Calculated properties

Calculations on a complex of Mg replacing Zr and an interstitial H atom in m-zirconium oxide (charge 0, spin 1/2, about C1 symmetry, nucleus: Zr with 7 O at 2.08 to 2.19 Å, 2.08 Å from the atom with the most spin) with PBEsol on HSE06 geometries (remark: this charge is never the stable one) yield a ⁹¹Zr quadrupole coupling constant C_Q of -35.4 MHz and an integrated spin magnetization in the atom's Voronoi volume of -0.015 electrons.
With r²SCAN on r²SCAN+rVV10 geometries, we obtain for a surface Hf atom (bonded to 6 O, and to O of the adsorbate; 1.9 Å below the adsorbate-free surface's top heavy atom) beside reacted acetylacetone (enol) (split into C5H7O2 (on Hf) and H (on O)) on HfO2(-111) (monoclinic, hydroxylated, 2.3 terminal OH + 2.3 bridging OH + 2.3 H2O per nm²) (coverage 0.76 per nm²) (remark: other products may be lower) a net Bader charge of the hafnium atom in the ground state of 2.68 e and an atoms-in-molecules (AIM) charge on Hf with the core vacancy present and its charge counted of 2.83 e.
Calculations on an In atom (bonded to 4 O; to 5 O without the defect; 3.40 Å from the defect) at an O vacancy (charge 0; the missing O was bonded to 1 In, 1 Ga and 1 Zn; nearest metals In at 1.3 Å, Ga at 1.7 Å, Zn at 3.2 Å, In at 3.4 Å and Zn at 3.5 Å) in a-InGaZnO (In:Ga:Zn = 1:2:1) with r2SCAN (remark: such values missed their lab check, which had only other elements; a learned potential made the glass; includes a lasting rearrangement of the glass) yield a QCC C_Q for In-115 of -210 MHz and an EFG asymmetry parameter η of 0.86.
With r²SCAN+rVV10//rev-vdW-DF2, we obtain for an adlayer of dmbd on Al/Ru-terminated RuAl(110) (1.77 nm² cell, dmbd: 2,3-dimethylbutadiene) (remark: not checked against measurements; at best metastable in rev-vdW-DF2; a forced packing, past saturation; the slab's lower magnetic state isn't used) an average E_ads at 4.5 adsorbates/nm², negative for exothermic adsorption of -0.45 eV.
Calculations on an O atom (of a hydroxyl; neighbours In at 2.12 Å (which has 5 O), In at 2.21 Å (6 O); H at 0.993 Å; 0.99 Å from the defect) at interstitial H (charge +1; as a hydroxyl; nearest metals In at 2.6 Å, In at 2.7 Å, In at 2.8 Å, In at 2.9 Å and In at 3.1 Å) in a-In-Zn-O (cation ratio In:Zn = 5:1) (1 eV broadening, energy scale calibrated to ZnO's measured peak) with r²SCAN with a full core hole (remark: such values missed their lab check; a learned potential made the glass) yield an oxygen K-edge XAS onset (0.25 Mb cross-section threshold) of 532.75 eV, an O K-edge XAS centroid (528–548 eV) of 539.06 eV, an energy of the 1st of 2 peaks in the oxygen K-edge X-ray absorption spectrum of 534.5 eV and an O K-edge photoabsorption peak location (no. 2 of 2) of 538.1 eV.
Calculations on polar orthorhombic Hf0.5Zr0.5O2 (space group Pca2₁) ((101) film at +1% biaxial strain, one quasi-random Hf16Zr16O64 cell, lowest unconstrained path found for polarization reversal in 32 formula units) with r²SCAN+rVV10 yield an average volume per cation in the transition-state structure of 33.68 Å^3 and a theoretical band-gap energy (at the transition state) of 4.81 eV.
Calculations on an O atom (bonded to 4 Zn; 3.55 Å from the defect) at an O vacancy holding two H (charge 0; as two H on metals; the missing O was bonded to 1 Ga and 3 Zn; nearest metals Ga at 1.6 Å, Zn at 2.1 Å, Zn at 2.2 Å, Zn at 3.0 Å and Zn at 3.5 Å) in a-Ga-Zn-O (cation ratio Ga:Zn = 1:5) with LAK on r²SCAN geometries (remark: such values missed their lab check; a learned potential made the glass; includes a lasting rearrangement of the glass) yield a C_Q (e²qQ/h) of ¹⁷O of 3.33 MHz.
Calculations on a Hf atom (bonded to 5 O at 2.01 to 2.17 Å and 1 Hf at 3.46 Å; 2.0 Å from the defect's centre; 6.7 Å into the amorphous HfO2 from the interface) at an O vacancy (charge 0; 6.6 Å into the amorphous HfO2 from the interface) in a stack of HfO2/Si(001) with r²SCAN ΔSCF on HSE06 geometries (remark: atoms' shifts narrowly missed their lab check; one small model of the interface; a final state kept from drawing electrons into an empty level; the frozen core made Hf's shifts 21% too large in test molecules) yield an E_B(Hf 4f, with defect) − E_B(Hf 4f, same atom without defect) of -0.33 eV.
Calculations on the reaction BCl* → B* + Cl* (decomposition of an adsorbed fragment; the group's Cl moves to a surface Ge atom that is bonded to its site) bridging neighbouring atoms of two dimers in one row (Ge and Ge) on (001)-(2×1) surface of Ge, clean away from the reaction site (2.56 nm² cell) with transition-state theory on RPBE//r²SCAN+rVV10 (remark: r2SCAN+rVV10 missed its lab check on barriers; the reference surface relaxed to a lower form; the surface rearranged as it relaxed) yield a common logarithm of the reaction rate constant over the barrier (s⁻¹) at T = 300 °C of 0.5, a common logarithm of the reaction rate constant over the barrier (s⁻¹) at T = 400 °C of 2.3 and a common logarithm of the reaction rate constant over the barrier (s⁻¹) at T = 500 °C of 3.7.
Calculations on polar orthorhombic (Pca21) ZrO2 with Zn on 6.25% of the cation sites and W on 6.25% of the cation sites (stress-free, one quasi-random Zr28Zn2W2O64 cell, uniform polarization reversal through the tetragonal structure) with PBEsol (remark: the same calculation in r2SCAN+rVV10 missed its lab check; real films switch at far lower fields) yield an intrinsic coercive field from the maximum slope of the switching path, forward of 5.0 MV/cm and a theoretical intrinsic coercivity from the steepest slope of the polarization-reversal path, backward of 8.4 MV/cm.
With ωB97M-V/SMD//B3LYP-D4, we obtain for the third intermediate in the aqueous cleavage of the Ti-N bond of Ti(OOH)(OH)2-NHTi(OH)3 (a cluster model of titanium nitride in peroxide) by HO2⁻ (keeping its O-O bond) (3 further explicit waters, etchant at 1 mol/L, a path on which the metal first binds the new group; at this point: with the bond whole and a new group other than water on the metal) a Ti–N(leaving group) Wiberg bond index of 0.56.
With RPBE//r²SCAN+rVV10, we obtain for the initially clean α-Al2O3(1-102) surface after adsorption of 0.8 HF molecules per nm² (1.22 nm² cell) a vacuum level offset between the modified and unmodified surfaces (modified minus unmodified), referenced to the bulk-like region of the slab of 0.28 eV.
With RPBE on r²SCAN geometries, we obtain for amorphous W64B20N16 with one added Y atom (relaxed from the largest voids, mean over sites) (remark: the same calculation in r2SCAN missed its lab check; a learned potential made the glass; other atoms move most in some hops; some hops end in hardly any well; single hops understate the barrier to diffusion) an E_m of the easiest single hop of 3.65 eV and an E_sol(TS) of the lowest-barrier hop, ref. bulk Y of 3.21 eV.
Calculations on ZrBr4/SiHCl3/H2 thermal ALD of ZrSi2 on the Si-terminated ZrSi2(021) surface (axes c < a < b) (doses: 10 Pa for 2 s then 100 Pa for 10 s then 100 Pa for 10 s, with 5 s purges) with a mean-field microkinetic model on r²SCAN+rVV10//rev-vdW-DF2 (worse than guessing on published processes) (remark: this model missed its lab check; some by-products' volatility is assumed; saturation is unsure, as dense layers rebuild the surface; no growth of ZrSi2, with solid ZrCl3 favoured; that may be false, as this functional puts deposition too far uphill) yield a net number of Si atoms deposited per unit area per cycle at 200 °C of 0.00 atoms/nm², a net number of Zr atoms deposited per unit area per cycle at 200 °C of 0.00 atoms/nm², a net number of Si atoms deposited per unit area per cycle at 300 °C of -0.028 atoms/nm² and a net number of Zr atoms deposited per unit area per cycle at 300 °C of 0.00 atoms/nm².
Calculations on the etch step (*O)SiF3 + Cl2(g) → *OCl + SiClF3(g) (Cl2 breaking the last Si-O back bond; once the site has reacted with 1 HF) on a-SiO2 with an areal fluorine density of 4.1×10¹⁴ cm⁻² (at a site where one Si atom starts bonded to F at 1.56, F at 1.56, F at 1.57, O at 1.60 Å, 1.45 nm² cell) with rev-vdW-DF2//r²SCAN+rVV10 (remark: r2SCAN+rVV10 missed its lab check on barriers; a lower path may exist; one patch of a glass that a learned potential made; one site of one small amorphous model; the surface is metastable, as it has a lower form) yield an intrinsic activation energy (relative to the adsorbed reactant) of 2.98 eV, a transition-state energy vs. reactants at infinite separation of 2.81 eV, a reverse activation barrier relative to the adsorbed products of 1.76 eV and an effective barrier including desorption, defined as the largest rise from any state to a later state of 2.98 eV.
Calculations on zb-GaN:Mg,W with Mg on 25% and W on 8.33% of cation sites (stress-free, one quasi-random Ga32Mg12W4N48 cell) with HSE06 on r²SCAN+rVV10 geometries (remark: this method missed its lab check) yield a theoretical band-gap energy (counting any defect levels) of 2.16 eV.